Calculations on the reaction Ru(CH3)(CO)* → Ru(CO)* + CH3* on Ru(0001) with r2SCAN+rVV10//rev-vdW-DF2 (remark: the same calculation in rev-vdW-DF2 missed its lab check) yield an activation barrier relative to the adsorbed reactant of 0.50 eV.

Calculations on the reaction Ni(tmeda)Cl* → Ni(tmeda)* + Cl* on Ni-terminated δ-Ni2Si(100) (axes b < a < c) (tmeda: tetramethylethylenediamine) with r2SCAN+rVV10//rev-vdW-DF2 (remark: the same calculation in rev-vdW-DF2 missed its lab check) yield an activation barrier relative to the adsorbed reactant of 0.01 eV.

Calculations on the elementary step CH3CHCHCH2* + * → CH2CHCHCH2* + H* on Rh(211) with RPBE//rev-vdW-DF2 yield an activation barrier relative to the adsorbed reactant of 0.32 eV.

With optB88-vdW//rev-vdW-DF2, we obtain for the reaction Mo(cyclo[CCHCHCHCH])CpCl2* → MoCpCl2* + cyclo[CCHCHCHCH]* on Mo(110) (remark: the same calculation in rev-vdW-DF2 missed its lab check) an activation barrier relative to the adsorbed reactant of 1.03 eV.

With r2SCAN+rVV10//rev-vdW-DF2, we obtain for TiNBr3* dissociation to TiNBr2* + Br* on the TiN(100) surface exposing both N and Ti (remark: the same calculation in rev-vdW-DF2 missed its lab check) an activation barrier relative to the adsorbed reactant of 0.52 eV.

Calculations on the surface reaction SiI3CH3_ads → CH3_ads + SiI3_ads on tetragonal MoSi2(112), Si termination with optB88-vdW//rev-vdW-DF2 (remark: the same calculation in rev-vdW-DF2 missed its lab check; the surface itself rearranges; only an estimate, as no saddle converged; further bonds break past the saddle) yield an activation barrier relative to the adsorbed reactant of 0.35 eV and an E_TS relative to the gas-phase reactant of -0.54 eV.

Calculations on CH4* dissociation to CH3* + H* on the RhAl(110) surface exposing both Al and Rh with r2SCAN+rVV10//rev-vdW-DF2 (remark: the same calculation in rev-vdW-DF2 missed its lab check) yield an activation barrier relative to the adsorbed reactant of 0.77 eV and an E_TS relative to the gas-phase reactant of 0.62 eV.

Calculations on N(CH3)2 ligand loss, Al(N(CH3)2)Cl2* → AlCl2* + N(CH3)2*, on the Al/Ir-terminated (110) face of IrAl with r2SCAN+rVV10//rev-vdW-DF2 (remark: the same calculation in rev-vdW-DF2 missed its lab check) yield an activation barrier relative to the adsorbed reactant of 0.83 eV and an E_TS relative to the gas-phase reactant of -2.00 eV.

With r2SCAN+rVV10//rev-vdW-DF2, we obtain for the reaction Ti(CH3)Cl3* → TiCl3* + CH3* on Si-terminated C54-TiSi2(111) (remark: the same calculation in rev-vdW-DF2 missed its lab check; the surface itself rearranges) an activation barrier relative to the adsorbed reactant of 0.15 eV and an E_TS relative to the gas-phase reactant of -0.93 eV.

Calculations on the reaction Al(CH3CH(CH2)CH3)2(N(CH3)2)* → Al(CH3CH(CH2)CH3)2* + N(CH3)2* on Al-terminated Al3Ta(110) with rev-vdW-DF2 (remark: this method missed its lab check) yield an activation barrier relative to the adsorbed reactant of 0.73 eV and an E_TS relative to the gas-phase reactant of -1.37 eV.

Calculations on the reaction CHNH* → HCN* + H* on Co/Si-terminated CoSi2(110) with optB88-vdW//rev-vdW-DF2 (remark: the same calculation in rev-vdW-DF2 missed its lab check) yield an activation barrier relative to the adsorbed reactant of 1.38 eV.

Calculations on the transfer of one chlorine atom from adsorbed MoO(OH)Cl to the Mo/N-terminated β-Mo2N(001) surface to leave adsorbed MoO(OH) with rev-vdW-DF2 (remark: this method missed its lab check) yield an activation barrier relative to the adsorbed reactant of 0.15 eV.

With RPBE//rev-vdW-DF2, we obtain for the reaction CH3C(CH2)NH2* → CH3C(CH)NH2* + H* on Co(0001) an activation barrier relative to the adsorbed reactant of 0.49 eV and an E_TS relative to the gas-phase reactant of 0.36 eV.

With RPBE//rev-vdW-DF2, we obtain for splitting of chemisorbed CH3N into adsorbed CH3 and a nitrogen adatom on Al-terminated Al3Ti(110) an activation barrier relative to the adsorbed reactant of 1.82 eV.

Calculations on dissociation of adsorbed TiHCl3 into adsorbed TiCl3 and an adsorbed H atom on Al-terminated γ-TiAl(110) with optB88-vdW//rev-vdW-DF2 (remark: the same calculation in rev-vdW-DF2 missed its lab check) yield an activation barrier relative to the adsorbed reactant of 0.59 eV.

Calculations on the elementary step CHOH* → CH* + OH* over (Ni,Si)-terminated NiSi(010) indexed with b < a < c with RPBE//rev-vdW-DF2 yield an activation barrier relative to the adsorbed reactant of 0.37 eV.

Calculations on CH3N(CH3)CH2CHN(CH2)CH3* dissociation to CH3N(CH3)CH2CN(CH2)CH3* + H* on the CoAl(110) surface exposing both Al and Co with rev-vdW-DF2 (remark: this method missed its lab check) yield an activation barrier relative to the adsorbed reactant of 0.61 eV.

With r2SCAN+rVV10//rev-vdW-DF2, we obtain for the reaction Al(Me-amd)Cl2* → Al(Me-amd)Cl* + Cl* on Al/Sc-terminated Al3Sc(111) (Me-amd: N,N'-dimethylacetamidinate) (remark: the same calculation in rev-vdW-DF2 missed its lab check; a pose with a barely broken bond is lower; an earlier saddle may be higher; the top lies below the separated reactants or products) an activation barrier relative to the adsorbed reactant of -0.05 eV.

Calculations on the decomposition of Al(CH3CH(CH2)CH3)2F* to Al(CH3CH(CH2)CH3)F* and CH3CH(CH2)CH3* on the Al/Ni-terminated (110) surface of NiAl with optB88-vdW//rev-vdW-DF2 (remark: the same calculation in rev-vdW-DF2 missed its lab check) yield an activation barrier relative to the adsorbed reactant of 0.37 eV and an E_TS relative to the gas-phase reactant of -1.50 eV.

With optB88-vdW//rev-vdW-DF2, we obtain for the fragmentation of Ir(211)-bound SiH3OC(CF3)(CHC(CF3)(O)) into SiH3 and hexafluoroacetylacetonate (hfac) adsorbates (hfac: hexafluoroacetylacetonate) (remark: the same calculation in rev-vdW-DF2 missed its lab check; it probably has a faster way to split; only an estimate, as no saddle converged; a reactant or product has no intact minimum; further bonds break past the saddle) an activation barrier relative to the adsorbed reactant of 0.38 eV and an E_TS relative to the gas-phase reactant of -2.35 eV.